Simulation summary

DFT-HSE06 predicts that a neutral Be vacancy (site 1 of 2) in Be2Cd2Zn3S7 (Cm) (42-atom cell, from the pure elements) (remark: doubtful: it includes the strain energy of another functional's geometry) has an energy of formation of 5.31 eV.
DFT-HSE06 gives a neutral Ni-on-Ge antisite (site 2 of 3) in Ca2Ni3GaGe4 (P-4m2) (30-atom cell, from the pure elements) (remark: doubtful: it includes the strain energy of another functional's geometry) an energy of formation of 1.00 eV.
MACE-MPA-0 (machine-learned potential) gives a neutral vacant Ir site (site 1 of 2) in intermetallic VCrIr6 (P-6m2) (24-atom cell, from the pure elements) an energy of formation of 2.36 eV.
DFT-r2SCAN predicts that a neutral vacant Se site in Zr5Pb3Se (zirconium lead selenide) (P6_3/mcm) (36-atom cell, from the pure elements) has an energy of formation of 2.00 eV.
SevenNet-l3i5 (machine-learned potential) gives a neutral C vacancy (next to 6 Hf) in HfNbCSn (P-3m1) (32-atom cell, from the pure elements) an energy of formation of 2.58 eV.
DFT-HSE06 predicts that a neutral vacant Te site (next to 2 Cd, 2 Pb and 2 Sn) in Pb3CdSn2Te6 (lead cadmium tin telluride) (Pm) (24-atom cell, from the pure elements) (remark: doubtful: it includes the strain energy of another functional's geometry) has an energy of formation of 2.08 eV.
OFR2 gives a neutral vacant Hf site in HfNi2As2 (hafnium nickel arsenide) (P-3m1) (30-atom cell, from the pure elements) (remark: doubtful: it includes the strain energy of another functional's geometry) an energy of formation of 3.06 eV.
DFT-r2SCAN predicts that a neutral Sc-on-Co antisite defect in intermetallic Sc5Co2Ag (Fmmm) (32-atom cell, from the pure elements) has an energy of formation of 1.84 eV.